Simulation summary

crystal  symmetry  expt.  functional  result
Au(BF₄)F  P4/n, tetragonal  -  HSE06  electronic part of the relative permittivity (εel) 2.93; optical index n 1.71; birefringence δ 0.570; below-gap reflectance 0.069; electronic contribution to the polarizability 8.53 Å³ per formula unit
Ag₃InAl₂Se₆  I4̄, tetragonal  -  r²SCAN and r²SCAN+rVV10  electronic part of the relative permittivity (εel) 6.67; ionic contribution to the dielectric constant 2.50; optical index n 2.58; birefringence δ 0.039; below-gap reflectance 0.195; electronic contribution to the polarizability 47.5 Å³ per formula unit
HgBeTe₂  Pna2₁, orthorhombic  -  r²SCAN and r²SCAN+rVV10  electronic part of the relative permittivity (εel) 9.19; ionic contribution to the dielectric constant 4.44; optical index n 3.03; birefringence δ 0.143; below-gap reflectance 0.254; electronic contribution to the polarizability 19.4 Å³ per formula unit
AgAuF4  Fddd  -  HSE06  electronic part of the relative permittivity (εel) 2.87; optical index n 1.69; birefringence δ 0.285; below-gap reflectance 0.066; electronic contribution to the polarizability 8.27 Å³ per formula unit
LaAgOSe  P4/nmm  -  r2SCAN  electronic part of the relative permittivity (εel) 6.72; ionic contribution to the dielectric constant 15.1; optical index n 2.59; birefringence δ 0.071; below-gap reflectance 0.196; electronic contribution to the polarizability 12.6 Å³ per formula unit
Rb3OI  P63/mmc  -  HSE06  electronic part of the relative permittivity (εel) 2.89; optical index n 1.70; birefringence δ 0.007; below-gap reflectance 0.067; electronic contribution to the polarizability 15.8 Å³ per formula unit
CaHI  P4/nmm, tetragonal  -  r²SCAN and r²SCAN+rVV10  electronic part of the relative permittivity (εel) 4.19; ionic contribution to the dielectric constant 3.69; optical index n 2.05; birefringence δ 0.042; below-gap reflectance 0.118; electronic contribution to the polarizability 8.64 Å³ per formula unit
AgZnVO₄  I4̄, tetragonal  -  r2SCAN  electronic part of the relative permittivity (εel) 3.90; ionic contribution to the dielectric constant 4.12; optical index n 1.97; birefringence δ 0.095; below-gap reflectance 0.107; electronic contribution to the polarizability 12.5 Å³ per formula unit
AlF₃  Im3̄, cubic  AlF3 (R-3c): refractive index 1.38 (at 589 nm)  HSE06  electronic part of the relative permittivity (εel) 1.88; optical index n 1.37; birefringence δ 0.000; below-gap reflectance 0.025; electronic contribution to the polarizability 2.39 Å³ per formula unit
Ce₂CdO₂Se₂  P4₂/nmc, tetragonal  -  r²SCAN+U and HSE06  electronic part of the relative permittivity (εel) 5.80; ionic contribution to the dielectric constant 18.3; optical index n 2.41; birefringence δ 0.081; below-gap reflectance 0.171; electronic contribution to the polarizability 22.4 Å³ per formula unit
In3CrF6  R-3  -  HSE06  electronic part of the relative permittivity (εel) 5.11; optical index n 2.26; birefringence δ 0.276; below-gap reflectance 0.149; electronic contribution to the polarizability 22.7 Å³ per formula unit
Rb₂C₆O₄Br₂·2H₂O  P2₁/c, monoclinic  -  r²SCAN and r²SCAN+rVV10  electronic part of the relative permittivity (εel) 3.04; ionic contribution to the dielectric constant 2.39; optical index n 1.74; birefringence δ 0.230; below-gap reflectance 0.073; electronic contribution to the polarizability 26.5 Å³ per formula unit